Computed values

PET-OMAD-S (machine-learned potential) predicts that a (110)-oriented surface of half-Heusler lithium zinc nitride (film thickness 5.2 Å) has a surface energy per unit area of 1.16 J m-2. GGA-PBEsol predicts that ordered Sr0.5Ca0.5Pb3 (P4/mmm) (remark: doubtful) has a mean density of states in a window of roughly ±0.4 eV centred on EF of 0.459 states/eV per atom. HSE06 hybrid DFT predicts that a (100)-oriented surface of t-zirconia (film thickness 9.1 Å) has a computed energy gap of 4.31 eV. Measurements on bulk ZrO2 (tetragonal, P42/nmc) find a band gap of 5.8 eV. RPBE predicts that VPtSi (F-43m) has a computed energy gap of 0.00 eV. PET-OMat-S (machine-learned potential) predicts that a neutral N vacancy (site 4 of 8) in ordered Si0.5Ge2.5N4 (Pm) (28 atoms per supercell, pure elements as reference) has a defect formation enthalpy ΔHf of 2.29 eV. RPBE gives YSn3 (Pm-3m) a mean carrier speed at the Fermi energy of 7.547 10⁵ m/s. GGA-PBEsol gives a (001)-oriented surface of α-zinc diphosphide (film thickness 4.6 Å) an average nearest-neighbor distance of 2.215 angstrom, a distance between the top and bottom atomic planes of the slab of 2.788 angstrom and a minimum distance between any two atoms of 2.171 angstrom. PBE+D3(BJ) gives ordered In0.5Ga0.5Se (R3m) (remark: doubtful: the gap is so narrow that the bands may be inverted) a hole conductivity effective mass (directional harmonic mean) of 0.110 m₀.